| compound | symmetry | case | functional | remark | result |
|---|---|---|---|---|---|
| Ca3Ti2O7 | Cmc21 | La on Ca's site, site 4a at 0 0.25 0 | r²SCAN with HSE06 band edges | further charges may be stable | number of unpaired electrons (q = +1) 0.00; number of unpaired electrons (q = 0) 1 |
| Ge2 In6 O9 Pt1 | Fm3̄m | Pt on the In site | r²SCAN with HSE06 band edges | - | number of unpaired electrons (q = -2) 1; number of unpaired electrons (q = -3) 0.00 |
| clinobarylite (BaBe₂Si₂O₇) | - | N-on-O substitution, site 2a at 0 0.78 0.41 | r²SCAN with HSE06 band edges | - | number of unpaired electrons (q = +3) 0.00; number of unpaired electrons (q = +2) 1; number of unpaired electrons (q = +1) 0.00; number of unpaired electrons (q = 0) 1; number of unpaired electrons (q = -1) 0.00 |
| C1 F1 N2 Y1 | P2₁/m | Si-on-N substitution, site 2e at 0.56 0.25 0.78 | r²SCAN with HSE06 band edges | further charges may be stable | number of unpaired electrons (q = +3) 0.00; number of unpaired electrons (q = +2) 1; number of unpaired electrons (q = 0) 1; number of unpaired electrons (q = -1) 0.00 |
| bismuth scandate | R3c | N-on-O substitution | r²SCAN with HSE06 band edges | further charges may be stable | number of unpaired electrons (q = +3) 0.00; number of unpaired electrons (q = 0) 1; number of unpaired electrons (q = -1) 0.00 |
| As1 In2 P1 | I4̄2d | P on the In site | r²SCAN+rVV10 with HSE06 band edges | - | number of unpaired electrons (q = +2) 0.00; number of unpaired electrons (q = +1) 1; number of unpaired electrons (q = 0) 0.00 |
| lithium orthoniobate | P2/c | Ti-on-Nb substitution | r²SCAN with HSE06 band edges | further charges may be stable | number of unpaired electrons (q = +1) 0.00; number of unpaired electrons (q = 0) 1; number of unpaired electrons (q = -1) 0.00 |
| rhombohedral BTO | R3m | Co-on-Ba substitution | r²SCAN with HSE06 band edges | - | number of unpaired electrons (q = +2) 3; number of unpaired electrons (q = +1) 4; number of unpaired electrons (q = 0) 3; number of unpaired electrons (q = -1) 2 |
| HfTi3O8 | P-1 | F on O's site, site 2i at 0.42 0.63 0.65 | r²SCAN with HSE06 band edges | further charges may be stable | number of unpaired electrons (q = +1) 0.00; number of unpaired electrons (q = 0) 1 |
| Ca2ScSbO6 | P21/c | W on Sb's site | r²SCAN with HSE06 band edges | further charges may be stable | number of unpaired electrons (q = +1) 0.00; number of unpaired electrons (q = 0) 1; number of unpaired electrons (q = -1) 2 |
| silver zinc phosphate | P2₁/c | Li-on-Zn substitution | r²SCAN with HSE06 band edges | further charges may be stable | number of unpaired electrons (q = 0) 1; number of unpaired electrons (q = -1) 0.00 |
| magnesium diselenite | Pbcn | C-on-O substitution, site 4c at 0 0.43 0.25 | r²SCAN with HSE06 band edges | further charges may be stable | number of unpaired electrons (q = +2) 0.00; number of unpaired electrons (q = +1) 1; number of unpaired electrons (q = 0) 0.00; number of unpaired electrons (q = -2) 0.00 |